With HSE06 on r2SCAN geometries, we obtain for an O atom (bonded to 3 Ga at 1.85 to 1.95 Å) in amorphous In-Ga oxide (In:Ga = 1:1) (defect-free, quenched sample 5) (remark: such values missed their lab check; a learned potential made the glass) a ¹⁷O NMR quadrupolar coupling parameter C_Q of 5.47 MHz.

With HSE06 on r2SCAN geometries, we obtain for an O atom (bonded to 2 Ga and 1 Zn; 3.25 Å from the defect) at an O vacancy holding one H (charge +1; as H on metal; the missing O was bonded to 1 Ga and 3 Zn; nearest metals Ga at 1.8 Å, Zn at 2.3 Å, Zn at 2.4 Å, Zn at 2.5 Å and Zn at 3.6 Å) in a-GaZnO (Ga:Zn = 1:2) (remark: such values missed their lab check; a learned potential made the glass; the sign means little, as η is near 1) a ¹⁷O NMR quadrupolar coupling parameter C_Q of 4.47 MHz.